Computed values

Nb2O5 (niobium oxide) (Fdd2, #43) was studied in r²SCAN (remark: doubtful: it relaxed to a cell whose proportions differ from the given one's by over 8%), where its lowest zone-center optical phonon frequency (negative if imaginary) equals -28.49 cm^-1, its average high-frequency dielectric constant equals 2.756 and its polarization-averaged long-wavelength refractive index equals 1.660. As measured, Nb2O5 (B, C2/c) has a refractive index of 2.64 (at 632.8 nm).
MgCd4Hg3Te8 (P3m1) was studied in GGA-PBEsol, where its lowest zone-center optical phonon frequency (negative if imaginary) equals 12.40 cm^-1, its orientation-averaged phonon thermal conductivity at 300 K equals 1.625 W/mK, its κL perpendicular to c at 300 K equals 1.765 W/mK, its κph ∥ c at 300 K equals 1.343 W/mK and its average lattice thermal conductivity of the isotopically pure crystal at 300 K equals 1.636 W/mK.